formula	symmetry	case	method	remark	formation energy per atom [eV/atom]
orthorhombic Y2GeSb	Cmcm	-	DFT-HSE06	doubtful: it includes the strain energy of another functional's geometry	-1.13
orthorhombic HfCo6Zn5 intermetallic	Cmmm	-	DFT-HSE06	doubtful: it includes the strain energy of another functional's geometry	0.24
orthorhombic RuNi5 intermetallic	Amm2	-	DFT-HSE06	doubtful: it includes the strain energy of another functional's geometry	0.02
Ba4AuPTeS	Pm	-	DFT-HSE06	-	-1.50
trigonal lanthanum indium germanide (La3In2Ge)	P-3m1	-	AM05	doubtful: it includes the strain energy of another functional's geometry	-0.57
triclinic AgSeO3	P-1	-	rev-vdW-DF2	-	-0.55
hexagonal Y2FeCo3 intermetallic	P6_3/mmc	-	SevenNet-l3i5 (machine-learned potential)	-	-0.21
In3Se4	R-3m	sheet, 1 layer	MACE-MPA-0 (machine-learned potential)	doubtful: it includes the strain energy of another functional's geometry	-0.49
TaPtSe3Te	Cm	-	DFT (LDA)	doubtful: it includes the strain energy of another functional's geometry	-0.46
tetragonal SrSnS2F	P4/nmm	-	DFT-HSE06	doubtful: it includes the strain energy of another functional's geometry	-1.84
orthorhombic In3Ga3As2Sb4	C222	-	SevenNet-l3i5 (machine-learned potential)	-	0.03
tetragonal Fr2NbSeBr5	I4mm	-	r2SCAN+SOC	doubtful: it includes the strain energy of another functional's geometry	-1.59
monoclinic magnesium zinc hafnium nitride (MgZn3Hf4N8)	C2	-	SevenNet-0+D3(BJ) (machine-learned potential)	-	-1.12
monoclinic SrCaRu4Ga10 intermetallic	C2/m	-	PET-MAD-S 1.6 (machine-learned potential)	-	-0.37
wurtsalt ZnZrN2	P3m1	-	r2SCAN+rVV10	-	-1.18
trigonal Ba3P2O2Se6	P-3m1	-	DFT-HSE06	-	-1.67
monoclinic BiSb2GaTe6	Cm	-	rVV10	-	-0.14
rhombohedral Na3Sn2F6Cl	R-3c	-	DFT-HSE06	doubtful: it includes the strain energy of another functional's geometry	-2.44
monoclinic Sr2Mg2Ag3AuZn2	C2	-	DFT-PBEsol	-	-0.29
rhombohedral Ti2CoIr3 intermetallic	R-3m	-	DFT (LDA)	doubtful: it includes the strain energy of another functional's geometry	-0.43
rhombohedral Sc4Y4As4Bi3Sb	R3m	-	DFT-PBEsol	-	-1.18
cubic TiTaWAl intermetallic	F-43m	-	rMS-RPBEl	doubtful: it includes the strain energy of another functional's geometry	-0.17
Ba2Sr2HfSnS8	Pm	-	WC	doubtful: it includes the strain energy of another functional's geometry	-1.82
tetragonal sodium cadmium indium sulfide (NaCd2InS4)	I-42m	-	PET-OMAD-S (machine-learned potential)	-	-0.74
monoclinic Co6AlAgCu6 intermetallic	Pm	-	DFT (LDA)	doubtful: it includes the strain energy of another functional's geometry	0.08
orthorhombic CuNi2In intermetallic	Cmcm	-	DFT-PBEsol	-	-0.10
Hf2TaNbGe2	Immm	-	r2SCAN+SOC	doubtful: it includes the strain energy of another functional's geometry	-0.66
Ru3Pd3Al5Ga	Cmm2	-	DFT-r2SCAN	-	-0.85
monoclinic YHOSe	P2_1/m	-	DFT (LDA)	doubtful: it includes the strain energy of another functional's geometry	-2.18
PtPd3Te8	C2/m	-	PET-MAD-S 1.6 (machine-learned potential)	doubtful: it includes the strain energy of another functional's geometry	-0.37
trigonal barium lanthanum selenide (BaLa2Se3)	P-3m1	-	DFT-HSE06	doubtful: it includes the strain energy of another functional's geometry	-2.22
trigonal scandium aluminum nitride (ScAl5N6)	P31m	-	optB86b-vdW	doubtful: it includes the strain energy of another functional's geometry	-1.62